DFT results

HfLi3CuZn [R3m, no. 160] | HSE06 (remark: without LO-TO splitting) | highest phonon wavenumber at q = 0 (without LO–TO splitting) 622 cm-1
ScIn6GaN8 [P3m1, no. 156] | PET-OMAD-S (machine-learned potential) | elastic tensor component C44 44.75 GPa | VRH Poisson's ratio 0.335 | aggregate compressional wave velocity V_P 5.712 km s⁻¹ | isotropic aggregate V_S 2.847 km s⁻¹ | elastic-constant Debye temperature T_D 387.1 K
Cd2STe [P-4m2], +2.4% uniaxial strain along [100] | r2SCAN | cell volume per atom 30.2 Å³ per atom
TiIrP [F-43m, no. 216], at 2 GPa | PBEsol | theoretical smallest direct gap 1.581 eV
Li2HgSiSe2Te2 [Fmm2, no. 42], +3.6% shear strain between [010] and [100] | HSE06 | theoretical smallest direct gap 1.357 eV | strain energy 1.048 meV/atom | shearing stress 0.343 GPa
Cu2HgSnTe4 [I-42m], +0.75% biaxial strain in the (001) plane | r2SCAN (remark: without LO-TO splitting) | highest phonon wavenumber at q = 0 (without LO–TO splitting) 185 cm-1
Zr4Si4Se3S [I4mm, no. 107] | r2SCAN | G_H 66.27 GPa | isotropic Young's modulus in the Voigt–Reuss–Hill (VRH) scheme 157.1 GPa | maximum phonon frequency at Γ (simulation cell) 389.6 cm-1 | alloy formation enthalpy from the P4/nmm parent compounds ZrSiS and ZrSiSe 7.684 meV/atom | VRH Poisson's ratio 0.185 | aggregate compressional wave velocity V_P 5.558 km s⁻¹
wurtz-stannite ZnCu2SiS4 | SevenNet-l3i5 (machine-learned potential) (remark: without LO-TO splitting) | highest phonon wavenumber at q = 0 (without LO–TO splitting) 484 cm-1
Sc3Pd [Immm, no. 71] | BEEF-vdW | cell volume per atom 21.2 Å³ per atom
chalcopyrite MgGeSb2 | r2SCAN | calculated density 4.496 g cm⁻³ | nearest-neighbor distance averaged over all atoms 2.696 Å | a-axis lattice constant 6.429 Å | unit-cell edge length c 12.17 Å | average distance from the Sb site to its 4 nearest neighbors 2.737 Å
Sr2TeI2 [P-3m1, no. 164] | rVV10 | hole conductivity effective mass (directional harmonic mean) 0.597 mₑ | G_H 9.47 GPa | isotropic Young's modulus in the Voigt–Reuss–Hill (VRH) scheme 24.43 GPa | elastic tensor component C11 35.68 GPa | elastic tensor component C12 13.26 GPa
In5N2PAs2 [R3m], +0.8% biaxial strain in the (0001) plane | r2SCAN+SOC | electronic DOS in a window of about ±0.2 eV centered on the Fermi energy 0.075 states/eV per atom
tungsten trioxide (WO3) [P-42_1m, no. 113], +0.75% biaxial strain in the (001) plane | PBEsol | theoretical electronic band gap 1.41 eV [observed: WO3 (P21/c): band gap = 2.7 eV (n-type)]
BaSr2CaSe4 [P2/m, no. 10], -2% uniaxial strain along [100] | r2SCAN | theoretical smallest direct gap 2.433 eV
CuAg7P4 [P-43m, no. 215] | PBEsol | cell volume per atom 17.3 Å³ per atom
Mg3Hf2ZrIr3In3 [Imm2, no. 44] | PBEsol | K_0 145 GPa
TeAsBr [P3m1, no. 156] | r2SCAN+D4 | theoretical electronic band gap 1.14 eV
Si7Ge [P-43m, no. 215] | PBEsol | E_f 0.00 eV atom⁻¹
Ir2InSn [P4/mmm, no. 123] | LDA | E_f -0.07 eV atom⁻¹
La8Se3S9 [Pm] | N12 | cell volume per atom 24.9 Å³ per atom
Y2PdSi [Amm2, no. 38] | r2SCAN+rVV10 | E_f -0.92 eV atom⁻¹
Ba2NiAuAs2 [P-6m2, no. 187] | PET-OMat-S (machine-learned potential) | cell volume per atom 26.6 Å³ per atom
Ag2AuTlTiSe4 [P-42m, no. 111] | HSE06 | theoretical electronic band gap 1.82 eV
Hf4GeSn3 [P-43m, no. 215] | HSE06 | m_e* 1.44 mₑ